{"compound": "Sc₆Sb₂PS₃", "space_group": "C2/m", "method": "DFT (r2SCAN)", "mean atomic volume [Å^3/atom]": 20.4}
{"compound": "Zr₂Hf₃TiO₂", "space_group": "Imm2", "method": "vdW-DF2", "mean atomic volume [Å^3/atom]": 17.8}
{"compound": "InGa₂As₂Sb", "space_group": "Cm", "method": "r²SCAN+rVV10+SOC", "mean atomic volume [Å^3/atom]": 26.4}
{"compound": "Rb₄KH₅", "space_group": "R-3m", "method": "PET-OMAD-S (machine-learned potential)", "mean atomic volume [Å^3/atom]": 25.4}
{"compound": "Mg6Hf2ZrIn3", "space_group": "C2/m", "method": "DFT (r2SCAN)", "mean atomic volume [Å^3/atom]": 21.1}
{"compound": "AgInSn", "space_group": "Pmc2₁", "method": "DFT-PBEsol", "mean atomic volume [Å^3/atom]": 22.6}
{"compound": "Zr₂CO", "space_group": "R-3m", "method": "DFT (LDA)", "mean atomic volume [Å^3/atom]": 12.1}
{"compound": "RhIn2", "space_group": "Cmc21", "system": "+1.5% uniaxial strain along [001]", "method": "DFT-PBEsol", "mean atomic volume [Å^3/atom]": 21.8}